Calculations on a single Pd atom adsorbed at an A-type, square-microfaceted step of Ag(111) with r²SCAN+rVV10 (remark: this method missed its lab check on metal adatoms) yield an E_ads at the step foot (vs. free atom, negative = bound) of -3.945 eV.

Calculations on a single Mg adatom at an A step (with a square microfacet) of Zn(0001) with r²SCAN+rVV10 (remark: this method missed its lab check on metal adatoms) yield an E_ads at the step foot (vs. free atom, negative = bound) of -1.820 eV.

With RPBE, we obtain for a single Rh atom adsorbed at a close-packed step of Au(100) (remark: the same calculation in r2SCAN+rVV10 missed its lab check on metal adatoms; the adatom is metastable, as it's lower once it enters or rearranges the surface; functionals disagree on its spin) an E_ads at the step foot (vs. free atom, negative = bound) of -3.391 eV.

Calculations on a single Al adatom at an A step (with a square microfacet), with W in every second site of its edge, of Al(111) with PBEsol (remark: the same calculation in r2SCAN+rVV10 missed its lab check on metal adatoms; the adatom is metastable, as it's lower once it enters or rearranges the surface; probably depends on the cell's size; the added element's arrangement is assumed) yield an E_ads at the step foot (vs. free atom, negative = bound) of -4.154 eV.